HSE06 predicts that ordered In0.25Ga0.25Al0.5N [P-42m] (under biaxial strain of +2% in the (001) plane, other dimensions fixed) has a calculated smallest direct gap of 2.890 eV.
GAM gives ordered K0.5Na0.5Mg0.25Zn0.75P [Fmm2] a calculated smallest direct gap of 1.113 eV.
HSE06 gives CsK4Cl5 [Immm] a calculated smallest direct gap of 6.275 eV.
MS0 predicts that ordered Sn0.5Ge0.5S0.5Se0.5 [R3m] (under biaxial strain of +4.5% in the (0001) plane, other dimensions fixed) has a calculated smallest direct gap of 0.508 eV.